Calculated properties

Compound & Case & Method & Remark & C 1s XPS binding energy referred to the vacuum level of the surface before adsorption and calibrated to a single measured peak [eV] \\
\hline
α-cristobalite SiO2(101) with 4.9 single silanols per nm² & C atom (bonded to H, 2 C and La; one of 15 alike) of intact adsorbed LaCp3, coverage 0.61 per nm² & r²SCAN ΔSCF on r²SCAN+rVV10 geometries & its lab check passed, but had no case like this; less sure, as electrons probably drifted into a level that the hole pulls down & 289.11 \\